DFT results

Task: estimate the PBE result for bismuth on the tellurium site (BiTe) (site 3 of 3) in ordered WSe0.5Te1.5 (space group P3m1) (sublattice concentration 1/12) (remark: doubtful: it includes the strain energy of another functional's geometry).
Answer: substitution energy 1.46 eV

Q: What does PBE+D3(BJ) give for Sb substituting for Se in Se (space group P3121) (1 in 27)?
A: The substitution energy is 0.01 eV.

Q: What does WC give for nitrogen on the carbon site (NC) in MAX-phase Ta2GaC (sublattice concentration 1/8) (remark: doubtful: it includes the strain energy of another functional's geometry)?
A: The substitution energy is -0.82 eV.

Q: What does r2SCAN give for tantalum on the titanium site (TaTi) in TiRuO4 (space group Cmmm) (sublattice concentration 1/4) (remark: doubtful: it includes the strain energy of another functional's geometry)?
A: The substitution energy is -0.04 eV.